Q: What does GGA-PBEsol give for Cd7Se3Te4 (space group R3m)?
A: The mean atomic volume is 31.6 Å³/atom.

Q: What does r²SCAN give for MnFe3PtNi3 intermetallic (space group Cm) (+3.6% shear strain between [010] and [001]) (remark: not the ground state)?
A: The magnetic moment is 1.91 Bohr magnetons per atom.

Task: estimate the GGA-PBEsol result for ScMn2Ga5 intermetallic (space group I4/mmm) (no spin).
Answer: DOS within ~0.4 eV of E_F 1.100 states/eV per atom and total energy relative to the ferromagnetically initialized calculation 459.6 meV per Mn atom

Q: What does PET-OMAD-S (machine-learned potential) give for Ag2Cd2InGa intermetallic (space group Pm) (+3.6% biaxial strain in the (001) plane)?
A: The mean atomic volume is 20.0 Å³/atom.

Task: estimate the GGA-PBEsol result for Rb3ReH6 (rubidium rhenium hydride) (space group Fm-3m).
Answer: DOS within ~0.2 eV of E_F 0.626 states/eV per atom, spin polarization near the Fermi level -100 % and largest local magnetic moment (spin contribution) 0.705 μB

Task: estimate the GGA-PBEsol result for Ga2AlPAs2 (space group P3m1).
Answer: mean atomic volume 21.9 Å³/atom

Task: estimate the r²SCAN result for Nb4W2CoCu (space group R-3m).
Answer: DOS within ~0.2 eV of E_F 0.679 states/eV per atom, spin polarization near the Fermi level 25.57 % and largest local magnetic moment (spin contribution) 1.627 μB

Task: estimate the r2SCAN-L result for 1T-PtSe2 (+2.25% shear strain between [1-100] and [11-20]).
Answer: calculated energy gap 0.00 eV
In experiments on PtSe2 (1T, P-3m1), the band gap is 0.62 eV (film, bilayer, scanning tunneling spectroscopy).